Simulation summary

With PBE+D3(BJ), we obtain for Pt₃SSe₅ (space group R3) (biaxial ε∥ = -3%, (0001) plane) a strain energy per atom of 21.72 meV per atom and a ⟨σ∥⟩ (tension positive) of -5.909 GPa.
With PBEsol, we obtain for LiSbS₂ (space group R3̄m) (+2% uniaxial strain parallel to [112̄0]) a strain energy per atom of 2.032 meV per atom and a stress along the uniaxial loading direction (positive for tension) of 1.743 GPa.
With SevenNet-0 (machine-learned potential), we obtain for LiBiTi₂O₆ (space group R3) (biaxial ε∥ = +2%, (0001) plane) a strain energy per atom of 6.605 meV per atom and a ⟨σ∥⟩ (tension positive) of 4.407 GPa.
With MACE-MPA-0 (machine-learned potential), we obtain for Sc₂In₂GaN₅ (space group Cm) (sheared by +4.5% between the [100] and [010] axes) a strain energy per atom of 4.824 meV per atom and a tangential stress of 2.591 GPa.